compound, space group, case, theory, remark, result
Ge₁₁C₅, P3m1, -, GFN1-xTB (tight binding), -, cell volume per atom 18.4 Å³ per atom
YTi₃, P6₃/mmc, in the YZr₃ lattice, PBEsol, -, electron-phonon resistivity at 300 K 134.3 μΩ-cm
VTe₂, P3̄m1, shear strain of +2.4% between the [11̄00] and [0001] directions, rVV10, -, D(E) averaged from about 0.2 eV below to about 0.2 eV above EF 0.879 states/eV per atom; average Fermi velocity 1.858 10⁵ m/s; spin polarization near the Fermi level 74.42 %; maximum site-projected spin moment 1.358 Bohr magnetons; elastic strain energy 0.742 meV per atom; tangential stress 0.361 GPa
Cu₂CrS₄, I4̄2m, -, LDA, -, theoretical minimum direct band gap 0.625 eV
T′-La₂PdO₄, I4/mmm, -, PBEsol, -, D(E) averaged from about 0.2 eV below to about 0.2 eV above EF 0.491 states/eV per atom
Pb₂ZnO₂BrCl, Cm, -, HSE06, doubtful: it includes the strain energy of another functional's geometry, alloy formation enthalpy from the C2/m parent compounds Pb₂ZnO₂Br₂ and Pb₂ZnO₂Cl₂ 1.309 meV per atom
CaSn₂Se₃, P3̄m1, -, HSE06, -, min. optical phonon freq. at Γ (imag. as negative) 28.90 1/cm
NaSnH, P2₁/m, -, rSCAN, doubtful: it includes the strain energy of another functional's geometry, heat of formation -0.16 eV atom⁻¹